First-principles data

| crystal | symmetry | case | functional | result |
|---|---|---|---|---|
| AuIn2 | Fm-3m | +0.8% uniaxial strain along [111] | AM05 | DOS near E_F (about ±0.2 eV) 0.345 states/eV per atom; average Fermi velocity 11.82 10⁵ m/s; ΔE vs. the undeformed cell 0.233 meV/atom; tension-positive uniaxial stress 0.509 GPa |
| HfNiCuIn | #216 | -2% isotropic strain within the (001) plane | HSE | DOS near E_F (about ±0.2 eV) 0.293 states/eV per atom; average Fermi velocity 5.591 10⁵ m/s; ΔE vs. the undeformed cell 6.792 meV/atom; average in-plane normal stress (+ tensile, − compressive) -3.424 GPa |